Calculated properties

Formula & System & Theory & Remark & Result \\
\hline
gaseous Te(OEt)2 & name: diethoxotellurium & CCSD(T)//ωB97X-D3(BJ) & not checked against measurements & VIE 8.12 eV; adiabatic IE 7.79 eV; adiabatic EA 1.12 eV; vertical detachment energy of the anion 2.78 eV \\
gaseous GaH(NMe2)2 & name: bis(dimethylamido)hydridogallium & r2SCAN-D4//ωB97X-D3(BJ) & this method's mean absolute error is over its lab check's limit & VIE 7.14 eV \\
gaseous Si(CF3)F & name: fluoro(trifluoromethyl)silicon & B2GP-PLYP-D3(BJ)//ωB97X-D3(BJ) & not checked against measurements & VIE 10.27 eV; adiabatic IE 9.70 eV; electron affinity (vertical) 1.18 eV; vertical detachment energy of the anion 1.54 eV \\
gaseous C2HF & name: fluoroacetylene & ωB97M-V//ωB97X-D3(BJ) & - & VIE 11.22 eV; adiabatic IE 10.98 eV \\
gaseous Ni(MeCp) & name: (methylcyclopentadienyl)nickel & CCSD(T)//ωB97X-D3(BJ) & - & VIE 6.70 eV \\
gaseous Cr(CO)3 & name: tricarbonylchromium & CCSD(T)//ωB97X-D3(BJ) & a ground state's spin is unsure & VIE 6.49 eV; adiabatic IE 5.91 eV \\
gaseous MoF5(SMe) & name: pentafluoro(methanethiolato)molybdenum & PBE0-D3(BJ)//ωB97X-D3(BJ) & not checked against measurements & VIE 10.46 eV; adiabatic IE 9.52 eV; electron affinity (vertical) 3.06 eV; adiabatic EA 3.82 eV; vertical detachment energy of the anion 4.16 eV \\
gaseous ZrOBr2 & name: dibromooxozirconium & ωB97M-V//ωB97X-D3(BJ) & not checked against measurements & VIE 10.92 eV; adiabatic IE 10.09 eV; electron affinity (vertical) 1.95 eV; adiabatic EA 2.12 eV; vertical detachment energy of the anion 2.24 eV \\
gaseous As(OMe) & name: methoxoarsenic & r2SCAN-D4//ωB97X-D3(BJ) & not checked against measurements & VIE 8.30 eV; adiabatic IE 8.08 eV; electron affinity (vertical) 0.73 eV; adiabatic EA 0.85 eV; vertical detachment energy of the anion 0.90 eV \\
gaseous ReOF3 & name: trifluorooxorhenium & B2GP-PLYP-D3(BJ)//ωB97X-D3(BJ) & not checked against measurements & VIE 10.15 eV; adiabatic IE 9.53 eV; electron affinity (vertical) 1.95 eV; adiabatic EA 2.98 eV; vertical detachment energy of the anion 3.46 eV \\
gaseous Mg(NEt2)(OH) & name: (diethylamido)(hydroxo)magnesium & r2SCAN-D4//ωB97X-D3(BJ) & not checked against measurements & VIE 7.19 eV; adiabatic IE 6.97 eV; adiabatic EA 0.39 eV; vertical detachment energy of the anion 1.11 eV \\
gaseous FeCl & name: iron monochloride & PBE0-D3(BJ)//ωB97X-D3(BJ) & not checked against measurements; a ground state's spin is unsure & VIE 8.11 eV; adiabatic IE 7.97 eV; electron affinity (vertical) 1.49 eV; adiabatic EA 1.52 eV \\
gaseous Cu(OMe)2 & name: dimethoxocopper & r2SCAN-D4//ωB97X-D3(BJ) & not checked against measurements & VIE 8.82 eV \\
gaseous Ir(hfac)(CO) & name: carbonyl(hexafluoroacetylacetonato)iridium & r2SCAN-D4//ωB97X-D3(BJ) & not checked against measurements & VIE 8.47 eV; adiabatic IE 8.40 eV; electron affinity (vertical) 2.30 eV; adiabatic EA 2.56 eV; vertical detachment energy of the anion 3.11 eV \\
gaseous BMeI2 & name: diiodo(methyl)borane & r2SCAN-D4//ωB97X-D3(BJ) & this method's mean absolute error is over its lab check's limit & VIE 8.94 eV \\
gaseous Pd(OH)2 & name: dihydroxopalladium & r2SCAN-D4//ωB97X-D3(BJ) & not checked against measurements & VIE 9.78 eV; adiabatic IE 9.44 eV; electron affinity (vertical) 2.09 eV; adiabatic EA 2.27 eV; vertical detachment energy of the anion 2.39 eV \\
gaseous SO2Cl & name: chlorodioxosulfur & PBE0-D3(BJ)//ωB97X-D3(BJ) & not checked against measurements & VIE 11.17 eV; adiabatic IE 10.01 eV; electron affinity (vertical) 3.03 eV; vertical detachment energy of the anion 4.55 eV \\
gaseous TiH2Cl2 & name: dichlorodihydridotitanium & B2GP-PLYP-D3(BJ)//ωB97X-D3(BJ) & not checked against measurements & VIE 11.54 eV; adiabatic IP (cation undergoes rearrangement) 7.84 eV; electron affinity (vertical) 1.76 eV; adiabatic EA 2.19 eV; vertical detachment energy of the anion 2.48 eV \\
gaseous GeMe3(SiCl3) & name: trimethyl(trichlorosilyl)germane & ωB97M-V//ωB97X-D3(BJ) & not checked against measurements & VIE 9.63 eV; adiabatic IE 8.80 eV; adiabatic EA 0.46 eV; vertical detachment energy of the anion 2.58 eV \\
gaseous HfF(NH3) & name: amminefluorohafnium & PBE0-D3(BJ)//ωB97X-D3(BJ) & not checked against measurements & VIE 5.92 eV; adiabatic IE 5.87 eV; electron affinity (vertical) 0.17 eV \\
gaseous Mo(EtCp)2H & name: bis(ethylcyclopentadienyl)hydridomolybdenum & B2GP-PLYP-D3(BJ)//ωB97X-D3(BJ) & not checked against measurements & VIE 6.03 eV; electron affinity (vertical) 0.65 eV; adiabatic EA 0.85 eV; vertical detachment energy of the anion 0.90 eV \\
gaseous ZrCl(OH)2 & name: chlorodihydroxozirconium & PBE0-D3(BJ)//ωB97X-D3(BJ) & not checked against measurements & VIE 7.10 eV; adiabatic IE 6.85 eV; electron affinity (vertical) 0.38 eV; adiabatic EA 0.53 eV; vertical detachment energy of the anion 0.99 eV \\
gaseous SiH2BrI & name: bromoiodosilane & PBE0-D3(BJ)//ωB97X-D3(BJ) & - & VIE 9.76 eV; adiabatic IE 9.55 eV \\
gaseous MoOS2 & name: oxodisulfidomolybdenum & ωB97M-V//ωB97X-D3(BJ) & not checked against measurements & VIE 9.31 eV; electron affinity (vertical) 3.28 eV; adiabatic EA 3.66 eV; vertical detachment energy of the anion 4.01 eV \\
gaseous AsCl2(NEtMe) & name: dichloro(ethylmethylamino)arsine & ωB97M-V//ωB97X-D3(BJ) & not checked against measurements & VIE 9.05 eV; adiabatic EA 1.32 eV; vertical detachment energy of the anion 3.20 eV \\
gaseous MoF4(OH) & name: tetrafluoro(hydroxo)molybdenum & ωB97M-V//ωB97X-D3(BJ) & not checked against measurements & VIE 10.26 eV; electron affinity (vertical) 2.31 eV; adiabatic EA 3.00 eV; vertical detachment energy of the anion 3.62 eV \\
gaseous WO2F & name: fluorodioxotungsten & CCSD(T)//ωB97X-D3(BJ) & not checked against measurements & VIE 10.21 eV; adiabatic IE 9.72 eV; electron affinity (vertical) 2.37 eV; adiabatic EA 2.59 eV; vertical detachment energy of the anion 2.65 eV \\
gaseous Cu(OEt) & name: ethoxocopper & PBE0-D3(BJ)//ωB97X-D3(BJ) & not checked against measurements & VIE 8.23 eV; adiabatic IE 8.05 eV; electron affinity (vertical) 1.00 eV; adiabatic EA 1.10 eV; vertical detachment energy of the anion 1.21 eV \\
gaseous Zr(allyl)Cl3 & name: (allyl)trichlorozirconium & ωB97M-V//ωB97X-D3(BJ) & not checked against measurements & VIE 9.14 eV; adiabatic IE 8.48 eV; electron affinity (vertical) 1.05 eV; adiabatic EA 1.66 eV; vertical detachment energy of the anion 2.10 eV \\
gaseous TaCl4(OPh) & name: tetrachloro(phenoxo)tantalum & B2GP-PLYP-D3(BJ)//ωB97X-D3(BJ) & not checked against measurements & VIE 9.07 eV; adiabatic IE 8.51 eV; electron affinity (vertical) 1.42 eV; adiabatic EA 2.09 eV; vertical detachment energy of the anion 2.41 eV \\
gaseous Sn(NEtMe)2 & name: bis(ethylmethylamido)tin & r2SCAN-D4//ωB97X-D3(BJ) & not checked against measurements & VIE 6.97 eV; adiabatic IE 6.79 eV; electron affinity (vertical) 0.18 eV; adiabatic EA 0.55 eV; vertical detachment energy of the anion 0.78 eV \\
gaseous IrCl2 & name: iridium dichloride & ωB97M-V//ωB97X-D3(BJ) & not checked against measurements & VIE 10.10 eV; adiabatic IE 10.08 eV; electron affinity (vertical) 2.88 eV; adiabatic EA 3.04 eV; vertical detachment energy of the anion 3.14 eV \\